First-principles data

van der Waals heterostructure of monolayer PtS2 on polar monolayer Al2Te3 (α-In2Se3 structure), 2×2/√3×√3 supercell rotated by 30°, polar layer strained to match, change as the dipole flips from pointing away from PtS2 to pointing toward it; optB86b-vdW (remark: not checked against measurements; rough, as the gap is nearly or fully closed); change in the electrostatic potential step (vacuum above minus below) 2.398 V; change in the conduction band offset (PtS2's edge minus the polar layer's) -1.248 eV; change in the mean electrostatic potential at PtS2's atoms relative to the polar layer's 1.142 V
wurtzite aluminum nitride, Li_Al-S_N associate, charge -1, atom: Al with 3 N at 1.86 to 1.87 Å and 1 S at 2.18 Å, 2.2 Å from the defect; HSE06 ΔSCF on r2SCAN geometries (remark: such values missed their lab check, which had only other elements); core-level Al 2p binding-energy shift (relative to the perfect crystal) -0.32 eV
amorphous-phase In2O3, O atom (bonded to 3 In; to 4 In without the defect; 3.78 Å from the defect) at interstitial H (charge -1; as H on metal; nearest metals In at 1.9 Å, In at 2.1 Å, In at 2.9 Å, In at 3.3 Å and In at 3.4 Å); LAK on r2SCAN geometries (remark: such values missed their lab check; a learned potential made the glass; usually not the lowest form at this charge); quadrupole coupling C_Q of ¹⁷O -3.26 MHz
antipolar Pbca phase of ZrO2 with Ca and Ta substituted on 6.25% and 12.5% of the cation sites, respectively, zero stress, one Zr26Ta4Ca2O64 special quasirandom structure (SQS); r2SCAN (remark: not checked against measurements); energy relative to the polar Pca21 phase -6.0 meV per formula unit